Formula	Symmetry	System	Functional	Result
Hf5SnSb2	C2/c	Al substituting for Sn, 1 in 4	r2SCAN	electronic density of states near the Fermi level (within about 0.4 eV) 0.623 states/eV per atom
Sr4SnSiO8	F222	-	MACE-MPA-0 (machine-learned potential)	formation energy from the elements -2.80 eV per atom